Sn2VO4 [P4_2/mbc, no. 135] / r2SCAN+U+rVV10 / magnetic moment 0.0 μB/atom
W2RuC [P6_3/mmc, no. 194] / r2SCAN meta-GGA / ρ_calc 15.77 g/cc / E_compound − E_competing phases 76 meV atom⁻¹ / cohesive energy 7.49 eV per atom / DOS at the Fermi level 0.41 per eV per atom
Mn3CrO6 [Ia-3] / r2SCAN meta-GGA / modulus of rigidity 85 GPa / tensile modulus 223 GPa
Fe4Pd [I4/mmm, no. 139] / r2SCAN meta-GGA / enthalpy of formation 0.0 eV per atom
Fe11Co2Pd3 [Pm-3m, no. 221] / r2SCAN meta-GGA / modulus of rigidity 78 GPa / tensile modulus 204 GPa
Sc2SbAs [P6_3/mmc, no. 194] / r2SCAN meta-GGA / bulk modulus B 81 GPa
GeSiSe4 [I-4c2] / r2SCAN+rVV10 / enthalpy of formation -0.4 eV per atom
ZrTi3CrMn3Fe4 [Cm, no. 8] / r2SCAN meta-GGA / modulus of rigidity 82 GPa / tensile modulus 197 GPa